With DFT (PBEsol), we obtain for Mg2Pd5P2 (112) (P4/mmm) a work function of 4.66 eV.
With r2SCAN+rVV10, we obtain for a film of face-centered cubic Pt(100) on orthorhombic BaCeO3(010) (remark: this method failed a lab check: work of separation) a work of separation of 1.65 J/m².
With r2SCAN+rVV10 with HSE06 band edges, we obtain for trigonal Nd2O2Se(01-11) on a cubic SrSe(100) substrate (remark: 4f levels left out) a valence offset (film less substrate) of -0.00711 eV and a conduction offset (film less substrate) of 0.0357 eV.
With r2SCAN+rVV10 with HSE06 band edges, we obtain for hexagonal LiO(0001) on a tetragonal CaMoO4(101) substrate a valence offset (film less substrate) of 1.97 eV and a conduction offset (film less substrate) of 1.51 eV.
With r2SCAN+rVV10, we obtain for a film of B1 MgO(100) on rhombohedral B6As(10-11) a work of separation of 0.431 J/m², a shortest distance across of 2.74 Å and an interface dipole of -0.224 eV.
Calculations on ZrS3 monolayer contacted by NbSe2 with r2SCAN+rVV10 with HSE06 band edges (remark: this method failed a lab check: a barrier's change between two contacts, against spectra) yield an electron barrier of 1.06 eV and a hole barrier of 0.968 eV.
With r2SCAN+rVV10, we obtain for a film of rhombohedral KPrTe2(10-14) on tetragonal AgYTe2(100) a work of separation of 0.361 J/m², a shortest distance across of 2.83 Å and an interface dipole of -1.30 eV.
Calculations on orthorhombic SrZrO3(001) on an orthorhombic perovskite BaTiO3(010) substrate, lattice match 3 with r2SCAN+rVV10 with HSE06 band edges yield a valence offset (film less substrate) of -0.238 eV and a conduction offset (film less substrate) of 1.55 eV.
With r2SCAN+rVV10, we obtain for a film of cubic Pd13Te3(111) on fcc Cu(111), lattice match 2 a work of separation of 2.97 J/m², a shortest distance across of 2.45 Å and a contact potential of -0.289 eV.
With r2SCAN+rVV10 with HSE06 band edges, we obtain for cubic NaCl(110) on a palmierite-type Ba3V2O8(01-12) substrate, lattice match 2 a valence offset (film less substrate) of 0.0741 eV and a conduction offset (film less substrate) of 1.42 eV.
With r2SCAN meta-GGA, we obtain for IrGe/InP(110) an interface energy of 0.826 J/m².
With r2SCAN meta-GGA, we obtain for Mo2Ni3P (Fd-3m) a density of 8.20 g/cm³, an energy above competing phases of 629 meV/atom, a cohesive energy of 4.47 eV/atom and a states at Fermi level of 1.06 per eV per atom. As measured, Mo2Ni3P (MgZn2 type, P63/mmc) has a density of 9.15 g/cm³ (X-ray density, X-ray diffraction).